DFT results

[HSE06-D3(BJ) on r2SCAN+rVV10 geometries] bilayer of α-In2Se3 (fourfold side up) on α-In2Se3 (fourfold side down) in AbBcA AcBbA stacking, at -4% biaxial strain, sites lettered from the bottom, anions in capitals (remark: not checked against measurements; a layer's own planes slip at some shifts, so it may keep its form only by symmetry; sensitive to the layer spacing, which this method didn't relax): energy difference relative to the AbBcA BaCcB stacking configuration = 135.90 meV per unit cell